When B20 PtAl in P213 (r2SCAN structure) is calculated with r²SCAN with spin–orbit coupling, the areal ballistic conductance for transport normal to the (001) plane is 0.188 ×10¹⁵ S/m², the areal ballistic conductance for transport normal to the (110) plane is 0.190 ×10¹⁵ S/m² and the areal ballistic conductance for transport normal to the (111) plane is 0.194 ×10¹⁵ S/m².

When dicarbonyl(cyclopentadienyl)(ethyl)ruthenium adsorbed on amorphous Si3N4 with 4.3 NH2 and 4.3 NH per nm² (1.16 nm² cell) is calculated with r²SCAN+rVV10 (remark: one patch of a glass that a learned potential made; the slab has a lower form), the d(C_ads–H_surf), shortest is 2.48 Å and the Bader charge of the adsorbate is -0.03 e.

When an O atom (neighbours Ga at 2.05 Å (which has 6 O), In at 2.11 Å (6 O), In at 2.15 Å (3 O), In at 2.25 Å (5 O); 2.14 Å from the defect) at an O vacancy (charge 0; the missing O was bonded to 3 In and 1 Ga; nearest metals In at 1.7 Å, In at 2.2 Å, Ga at 2.2 Å, In at 2.3 Å and Ga at 3.5 Å) in amorphous InGaZnO<sub>4</sub> is calculated with r²SCAN with a full core hole (remark: such values missed their lab check; a learned potential made the glass; it may ionize in a larger cell), the E<sub>onset</sub>(with defect) − E<sub>onset</sub>(without defect) for the same atom's O K-edge absorption is -0.14 eV and the shift in the center of gravity of the O K-edge absorption relative to the same atom without the defect is -0.22 eV.

We ran harmonic transition-state theory on RPBE//rev-vdW-DF2 on the reaction CH3C(CH2)C(CH3)CH3* → dmbd* + H* on Ru/Si-terminated CsCl-type RuSi(110) (dmbd: 2,3-dimethylbutadiene) and found that its log10 of the forward rate constant in s⁻¹ at 200 °C is 7.8, its log10 of the forward rate constant in s⁻¹ at 300 °C is 8.8, its log10 of the forward rate constant in s⁻¹ at 400 °C is 9.5 and its log10 of the backward rate constant in site⁻¹ s⁻¹ at 300 °C and unit coverages is 9.2.

When the Mn–Br pair (neutral atoms, isolated) (lowest electronic state found, relative to the separate atoms) is calculated with scalar-relativistic ωB97M-V (remark: not checked against measurements), the interaction energy at a separation of 0.25 Å is 9145.7 eV, the interaction energy at a separation of 0.3 Å is 5999.1 eV, the interaction energy at a separation of 0.35 Å is 4099.6 eV, the interaction energy at a separation of 0.4 Å is 2781.7 eV, the interaction energy at a separation of 0.45 Å is 1952.0 eV and the interaction energy at a separation of 0.5 Å is 1418.1 eV.

When a single Mo adatom on a pseudomorphic Pd bilayer on Mo(110) is calculated with RPBE (remark: not checked against measurements; the adatom is metastable, as it's lower once it enters or rearranges the surface; it may sink or react before it hops; the adatom is partly embedded, or the surface buckles under it; the added element's arrangement is assumed), the minimum activation energy for surface diffusion by hopping is 0.652 eV.

We ran ωB97M-V/C-PCM//B3LYP-D4 on the aqueous reaction Ti(OH)<sub>3</sub>-OSi(OH)<sub>3</sub> + F⁻ (Ti–O cleavage, Ti silicate cluster model) (3 further explicit waters, etchant at 1 mol/L, a path on which the metal first binds the new group) (remark: this method missed its lab check; the metal has fewer neighbors than in many solids, so may react far more easily than its film; the metal may hold too few waters; ωB97M-V's barriers on metals are below measured ones; forms with a further bridge, which can be much lower, were left out) and found that its effective activation Gibbs energy at 25 °C (maximum rise above the lowest preceding minimum, reactants included) is 44.2 kJ/mol and its log10 of the Eyring rate constant per bond (s⁻¹) at 25 °C and 1 M etchant is 5.0.

When an O atom (bonded to 1 In and 2 Zn; to 2 In and 2 Zn without the defect; 2.84 Å from the defect) at an O vacancy holding one H (charge +1; as H on metal; the missing O was bonded to 1 In and 3 Zn; nearest metals Zn at 2.0 Å, Zn at 2.1 Å, Zn at 2.4 Å, In at 2.5 Å and In at 3.0 Å) in non-crystalline In–Ga–Zn oxide with [In]:[Ga]:[Zn] = 3:1:1 is calculated with LAK on r²SCAN geometries (remark: such values missed their lab check; a learned potential made the glass; the sign means little, as η is near 1), the ¹⁷O quadrupolar coupling constant C_Q is -2.62 MHz.

We ran binary-encounter-Bethe (BEB) theory on Hartree-Fock orbitals with an ωB97M-V threshold on gaseous CClBr (name: bromochloromethylene) (remark: not checked against measurements) and found that its total electron-impact ionization cross section at 10 eV is 0.0311 Å², its total electron-impact ionization cross section at 12 eV is 0.336 Å², its total electron-impact ionization cross section at 15 eV is 1.36 Å², its total electron-impact ionization cross section at 20 eV is 3.45 Å², its total electron-impact ionization cross section at 30 eV is 6.20 Å² and its total electron-impact ionization cross section at 50 eV is 8.33 Å².

We ran r²SCAN+rVV10 on wurtzite AlN containing 16.7 at.% boron relative to total cations ((0001) film at -2% biaxial strain, one quasi-random Al40B8N48 cell, uniform polarization reversal through the layered hexagonal structure) and found that its half the switched polarization along c is 152.3 μC cm⁻², its mean anion travel with respect to the cation sublattice is 1.206 Å and its path-averaged effective charge of an anion is -2.93 e.

When the (N<sub>Ge</sub>–Va<sub>Ge</sub>) defect complex in germanium (Ge) (net spin 0 μB at charge -1 and 1 μB at charge -2) is calculated with HSE06 (remark: the spin is unsure; depends on the cell's size), the generalized coordinate change ΔQ, charge states -1/-2 is 2.92 amu^½ Å and the maximum ionic displacement between the -1 and -2 charge states is 0.13 Å.

When Re on Ta's site in amorphous TaN (mean over sites) is calculated with RPBE on r²SCAN geometries (remark: not checked against measurements; a learned potential made the glass; other atoms move most in some hops; the electronic state varies in some hops; sites were chosen for an easy hop of the host's atom), the migration barrier into a neighboring Ta vacancy is 1.07 eV.

When the W(110) surface reaction AlH<sub>2</sub>(N(CH<sub>3</sub>)<sub>3</sub>) → AlH<sub>2</sub> + N(CH<sub>3</sub>)<sub>3</sub> (all species adsorbed) is calculated with rev-vdW-DF2, the d<sub>TS</sub>(Al-N), breaking bond is 3.23 Å, the abs(ν<sub>imag</sub>) at the TS, rigid slab is 49 cm⁻¹, the net adsorbate charge at the transition state from Bader analysis is 0.25 e and the ΔE<sub>ZPE</sub>‡ for the forward reaction is -0.09 eV.

When the gas-phase dissociation Ta(NMe2)4 → Ta(NMe2)3 + NMe2 is calculated with PBE0-D3(BJ)//ωB97X-D3(BJ) (remark: not checked against measurements), the energy required to break the bond at T = 0 K is 3.60 eV.

When a T-phase (P42/nmc) HfO<sub>2</sub> (110) film with 6 layers of metal ions and vacuum on both sides (indexed on a 3.6 × 3.6 × 5.2 Å cell, with 2 × (O added as a peroxide) on each face per 26 Å² cell) is calculated with r²SCAN+rVV10 (remark: not checked against measurements), the interlayer spacing between cation layers 1 and 2 (numbered from the surface, averaged over both faces) is 2.503 Å, the interlayer spacing between cation layers 2 and 3 (numbered from the surface, averaged over both faces) is 2.523 Å and the interlayer spacing between cation layers 3 and 4 (numbered from the surface, averaged over both faces) is 2.523 Å.

We ran optB88-vdW//rev-vdW-DF2 on the reaction Me-amd* + HI* → HMe-amd* + I* on Ru(0001) (HMe-amd: N,N'-dimethylacetamidine, Me-amd: N,N'-dimethylacetamidinate) (remark: not checked against measurements) and found that its reaction energy with each species adsorbed separately is -1.97 eV.

When one Pt atom on a free-standing octahedral (1T) SnS<sub>2</sub> monolayer missing one S atom from its upper face is calculated with HSE06+rVV10 on r²SCAN+rVV10 geometries (remark: not checked against measurements; from below, a trap on the path costs more to leave), the energy barrier for penetration through the sheet from above, measured from the landing site is 1.59 eV and the crossing barrier from the lower face to the upper face, with the landed adatom as initial state is 1.13 eV.

We ran LAK on r²SCAN geometries on an O atom (bonded to 3 In and 1 Ga; 2.57 Å from the defect) at an O vacancy holding two H (charge 0; as two H on metals; the missing O was bonded to 4 In; nearest metals In at 2.1 Å, In at 2.2 Å, In at 2.6 Å, In at 2.6 Å and In at 3.5 Å) in indium gallium oxide (amorphous, 2 In per 1 Ga) (remark: such values missed their lab check; a learned potential made the glass) and found that its ¹⁷O quadrupolar coupling constant C_Q is 2.17 MHz.

We ran r²SCAN + T-matrix and Boltzmann transport on an Al<sub>In</sub> center in indium arsenide (InAs) (neutral, 1e20 defects/cm³) (remark: this method missed its lab check; the host's gap nearly or wholly closes in this functional) and found that its κ<sub>lat</sub> at room temperature with the defects modeled as pure mass disorder is 19.4 W m-1 K-1 and its κ<sub>L</sub> (300 K, defect IFC perturbation only) is 21.4 W m-1 K-1.

When the reaction NH2* + H* → NH3(g) (recombinative desorption) at an adatom and the nearest rest atom (N-H and Al-NH2) on otherwise H-covered AlN(0001)-2×2 with N adatoms (1.00 nm² cell) is calculated with r²SCAN+rVV10 (remark: charges from the smooth valence density), the Bader charge Q<sub>B</sub> (reacting Al, TS) is 2.41 e and the Bader charge Q<sub>B</sub> (reacting H, TS) is 0.47 e.

When Al(MeCp)I2 adsorbed on Al/Sc-terminated Al3Sc(111) is calculated with rev-vdW-DF2 (remark: this method missed its lab check), the surface binding energy of the adsorbate, E<sub>b</sub> (negative if bound) is -2.48 eV and the energy of formation from Al(s), CH<sub>4</sub>(g), HI(g) and H<sub>2</sub>(g) is 1.84 eV.

When the gas-phase reaction HfCp(NMe2)3 → Hf(NMe2)3 + Cp is calculated with a collision-limit estimate on ωB97M-V//PBE0-D3(BJ) (remark: not checked against measurements), the log10(k∞,max/s⁻¹) at 200 °C is -26.8, the log10(k∞,max/s⁻¹) at 300 °C is -18.6 and the log10(k∞,max/s⁻¹) at 400 °C is -12.8.

When the gas-phase reaction Si(nPr)(OMe)3 → SiH(nPr)(OMe)2 + HCHO is calculated with ωB97M(2)//PBE0-D3(BJ) (remark: not checked against measurements), the single-step enthalpy barrier at 298 K is 304.2 kJ/mol.

We ran HSE06 on Hf-site W in free-standing 1T-HfSe<sub>2</sub> single layer (remark: such values missed their lab check) and found that its charge-state transition level (0/1−) referenced to the VBM is 0.66 eV, its charge-state transition level (0/1−) under the CBM is 0.70 eV and its vacuum-aligned ε(0/-1) is -5.48 eV.